First-principles data

Calculations on intermetallic Cr2Ni2AgAu3 (Fmmm) (on the lattice of Cr2Pd2AgAu3) with r²SCAN yield a bulk elastic modulus of 91 GPa.
With SevenNet-l3i5+D3(BJ) (machine-learned potential), we obtain for Ga4Al3SbAs6 (R3m) (remark: without LO-TO splitting) a highest optical phonon frequency at Γ of 373 cm⁻¹.
With BEEF-vdW, we obtain for Hg3Pb2S2Te3 (Cm) a formation energy from the elements of -0.15 eV/atom.
With GGA-PBEsol, we obtain for intermetallic Ba4Pd2Au (R-3m) a formation energy from the elements of -0.48 eV/atom.
With MACE-MPA-0 (machine-learned potential), we obtain for ordered Cd0.75Zn0.25S0.5Te0.5 (R3m) an elastic stiffness coefficient c44 of 13.52 GPa, an isotropic Poisson ratio (VRH) of 0.339, a polycrystalline longitudinal sound velocity of 3.552 km/s, a shear sound speed (polycrystalline) of 1.752 km/s and a Debye temperature from elastic constants of 189.4 K.
Calculations on intermetallic Nb2Cu3Ti (P6_3/mmc) with GGA-PBEsol yield a density of 8.320 g/cm3, an avg. NN distance rNN of 2.563 Å, a cell length a of 4.886 Å, a unit cell dimension c of 8.192 Å and an average Ti-site bond length (6 nearest neighbors) of 2.508 Å.
Calculations on Ba3AlO4F (I4/mcm) with GGA-PBEsol yield a calculated Eg of 3.97 eV.
Calculations on Cd2Hg4Se3S3 (P1) (+2% biaxial strain in the (010) plane) with HSE06 yield a calculated Eg of 0.52 eV.
With r²SCAN, we obtain for Ga3AlNP3 (Amm2) an arithmetic mean of the Voigt and Reuss shear moduli of 63.83 GPa, a Young's modulus E in the Hill approximation of 158.8 GPa, an isotropic Poisson ratio (VRH) of 0.244, an empirically estimated Vickers hardness of 9.638 GPa, a polycrystalline longitudinal sound velocity of 6.828 km/s and a shear sound speed (polycrystalline) of 3.975 km/s.
Calculations on the platinum tantalum fluoride PtTaF6 (C2/m) with TASK yield an electronic DOS in a window of about ±0.2 eV centered on the Fermi energy of 0.500 states/eV per atom.
Calculations on AuCu2GeTe4 (I-42m) with LDA yield an electronic DOS in a window of about ±0.2 eV centered on the Fermi energy of 0.469 states/eV per atom.
Calculations on the uranium platinum antimonide UPtSb (P6_3/mmc) with MACE-MPA-0 (machine-learned potential) yield an elastic stiffness coefficient c44 of 44.47 GPa and an isotropic Poisson ratio (VRH) of 0.403.
With MS-B86bl, we obtain for the thallium cobalt chloride TlCoCl3 (P6_3/mmc) (spins up-up-down-down) a total magnetic moment per atom of 0.00 μB/atom.
With GGA-PBEsol, we obtain for Ba4AsS3 (Pm-3m) (+1.2% biaxial strain in the (111) plane) a cell volume per atom of 33.0 Å³/atom.
With MACE-MPA-0 (machine-learned potential), we obtain for intermetallic CrCo5Cu2 (I4/mmm) an arithmetic mean of the Voigt and Reuss shear moduli of 94.24 GPa, a Young's modulus E in the Hill approximation of 241.1 GPa, an elastic stiffness coefficient c11 of 246.6 GPa, an elastic stiffness coefficient c12 of 139.5 GPa, an elastic stiffness coefficient c13 of 145.7 GPa and an elastic stiffness coefficient c33 of 289.7 GPa.
With GGA-PBEsol, we obtain for Ruddlesden-Popper Sr2SnO4 (I4/mmm) (at 6 GPa) a hole effective mass (harmonic mean over directions) of 1.279 m₀.